r2SCAN on HSE06 geometries gives the complex formed by a N atom occupying an O lattice site and F in an interstitial position (N_O–Fᵢ) in low quartz (silicon(IV) oxide) (charge -1, spin 1/2, about C1 symmetry, nucleus: Si with 3 O at 1.62 to 1.63 Å and 1 N at 1.69 Å, 1.69 Å from the atom with the most spin) a net unpaired spin inside the atomic Voronoi polyhedron of 0.021 electrons.
a collision-limit estimate on PBE0-D3(BJ) predicts that the gas-phase reaction Mo(NMe2)4 → Mo(NMe2)3 + NMe2 (remark: not checked against measurements) has an upper-bound log10 k(p→∞) at 200 °C, with k in s⁻¹ of -8.9, an upper-bound log10 k(p→∞) at 300 °C, with k in s⁻¹ of -3.7 and an upper-bound log10 k(p→∞) at 400 °C, with k in s⁻¹ of -0.1.
r2SCAN+rVV10 predicts that OH-covered m-HfO₂(1̄11) with 2.3 nm⁻² on-top and 2.3 nm⁻² bridge-bonded OH, after one-for-one F-for-OH exchange of 4.6 OH nm⁻² (1.31 nm^2 surface supercell) has an initial mean Bader charge of surface Hf later bonded to 1 added F of 2.72 e, a final-state mean Bader charge of surface hafnium bonded to 1 added F of 2.75 e, a dbb(Hf–O), mean over intact back bonds, before modification, surface Hf bonded to 1 added F of 2.149 angstrom and a mean interatomic distance along intact Hf–O back bonds in the modified surface, for surface Hf binding 1 added F of 2.147 angstrom.
r2SCAN with semicore states predicts that an O atom (bonded to 2 Ga and 1 Zn at 1.83 to 2.09 Å) in low-density a-InGaZnO₄ (ρ = 5.53 g/cm³) (melt-quench model no. 3, without defects) (remark: such values missed their lab check; a learned potential made the glass) has a ¹⁷O QCC (C_Q) of 4.02 MHz.